First-principles data

compound	symmetry	system	method	remark	result
trigonal NbMoS3Se	P3m1, trigonal	-	optB88-vdW	doubtful: it includes the strain energy of another functional's geometry	enthalpy of formation -1.08 eV/atom
CdZn2S3	I-4m2	(100) surface, 7.9 Å film	PBE+U	-	computed VBM–CBM gap 2.08 eV
hexagonal ordered W0.5Mo0.5Se2	P-6m2, hexagonal	Sb_Mo, -1.6% biaxial strain in the (0001) plane, 1/4 doping	PBE	doubtful: it includes the strain energy of another functional's geometry	substitution energy 5.59 eV
monoclinic Mg2CdZn3O6	Cm, monoclinic	La_Mg (site 2 of 2), 1 of 6 replaced	r²SCAN+D3(BJ)-ATM+SOC	doubtful: it includes the strain energy of another functional's geometry	substitution energy -0.15 eV
Zn2SSe	P3m1	(11-20) surface, 7.8 Å film	HSE06@PBE	-	conduction band minimum below the vacuum level 3.21 eV
TiSi	Cmmm	neutral Si vacancy, 32-atom cell	r²SCAN	-	mean outward relaxation of the nearest neighbours around the defect -0.008 Å; maximum host-atom displacement Δr_max 0.053 Å
orthorhombic SrHfSb2Te2	Pmm2, orthorhombic	Sr_Te[0] (9-fold site), -0.75% biaxial strain in the (100) plane of the ordered structure, 24-atom supercell, referenced to the pure elements	SevenNet-l3i5 (machine-learned potential)	-	defect formation energy 0.74 eV
rhombohedral ordered CdI1.5Cl0.5	R-3m, rhombohedral	2D slab, 3 monolayers	optB86b-vdW	-	conduction band minimum below the vacuum level 4.47 eV